Computed values

Pd in Fm-3m, diffusion of interstitial H, without tunneling correction | r2SCAN + harmonic transition-state theory (remark: this method missed its lab check on activation energies; run without spin, though r2SCAN would give the crystal moments) | log10 diffusivity (m²/s, T = 100 °C): -9.8 | log10 diffusivity (m²/s, T = 400 °C): -8.6 | log10 diffusivity (m²/s, T = 800 °C): -8.2 | apparent activation energy of the diffusion coefficient at 400 °C: 0.17 eV | base-10 logarithm of the Arrhenius prefactor for diffusion in m²/s at 400 °C: -7.3